Calculated properties

DFT (r2SCAN) predicts that the EuFe$_2$P$_2$ (101) surface (I4/mmm, tetragonal) (slab thickness = 3.5 Å) has a WF of 4.41 eV.

hybrid DFT (HSE06) predicts that an As substitutional on Te (next to 4 Cd) in ordered Cd$_{0.6}$Hg$_{0.4}$Te (Cm, monoclinic) (on 1 of 15 sublattice sites) (remark: doubtful: the run may have ended in a false, metastable or unconverged electronic or spin state) has a calculated largest spacing between adjacent energy levels near the Fermi level of 0.717 eV.

DFT-PBEsol predicts that MnFe$_8$ (I4/mmm, tetragonal) has a lowest ω$_{opt}$(Γ) (< 0 if imaginary) of 152.9 1/cm.

r2SCAN+D3(BJ)-ATM predicts that the neutral H interstitial in Fr$_2$ZnTe$_2$ (C2/c, monoclinic) (supercell size: 30 atoms) has a total magnetic moment per cell of 1 μ_B and a highest spin moment of any atom of 0.700 μ_B.

HSEsol predicts that the TiTaCu (100) surface (P4/nmm, tetragonal) (slab thickness = 6.4 Å) (remark: doubtful: it includes the strain energy of another functional's geometry) has a surface energy of 2.50 J m⁻².

DFT-PBEsol gives ZrTa$_3$Al$_2$C$_2$ (P3m1, trigonal) a bulk modulus of 186 GPa.

DFT (LDA) predicts that a N substitutional on C in LaMo$_2$Si$_2$C (P4/mmm, tetragonal) (25% N-doped) has a D(E) averaged from about 0.4 eV below to about 0.4 eV above E$_F$ of 0.551 states/eV per atom.

r2SCAN+D3(BJ)-ATM gives a La substitutional on Ba in BaCu$_4$O$_4$ (P4/nbm, tetragonal) (on 1 of 4 sublattice sites) a D(E) averaged from about 0.4 eV below to about 0.4 eV above E$_F$ of 0.532 states/eV per atom, a spin polarization near E$_F$ of -29.27 %, a total magnetic moment per cell of 6.891 μ_B and a highest spin moment of any atom of 0.353 μ_B.

PET-MAD-S 1.6 (machine-learned potential) predicts that the Cu$_2$AlBS$_4$ (100) surface (I-4, tetragonal) (slab thickness = 5.1 Å) (remark: doubtful: the cells may differ in a second way, such as a distortion that only some of them made, so their differences needn't come from the stated change) has a surface energy of 0.93 J m⁻².

PBEsol+DMFT gives Ba$_2$CuO$_3$ (Immm, orthorhombic) a largest paramagnetic-state d-shell local moment at long times of 0.053 μ_B, a highest instantaneous on-site magnetic moment of the d electrons of 0.689 μ_B and a mass enhancement factor of 1.200.

DFT-PBEsol predicts that ordered K$_{0.5}$Li$_{0.5}$NbO$_3$ (R3, rhombohedral) has a maximum phonon frequency at Γ (simulation cell) of 904.6 1/cm.

DFT (r2SCAN) predicts that a Ru substitutional on Ta in Na$_3$TaS$_4$ (I-42m, tetragonal) (on 1 of 5 sublattice sites) has a ΔE$_{sub}$ of 4.62 eV.

DFT (LDA) predicts that a neutral Tl vacancy (12-fold site) in Tl5Te2Br (I4/mcm) (32-atom cell, from the pure elements) (remark: doubtful: it includes the strain energy of another functional's geometry) has a defect formation energy of 1.01 eV.

DFT (r2SCAN) gives Zn$_2$GaPN$_4$ (Pmn2$_1$, orthorhombic) an electron effective mass m* of 0.29 m₀.

DFT (r2SCAN) predicts that Pt$_4$CuAl$_3$ (Fmmm, orthorhombic) has an E$_f$ of -0.91 eV atom⁻¹.

DFT (r2SCAN) gives an Ag substitutional on Pt in SrMg$_2$PtSi (I4mm, tetragonal) (on 1 of 5 sublattice sites) a D(E) averaged from about 0.4 eV below to about 0.4 eV above E$_F$ of 0.381 states/eV per atom.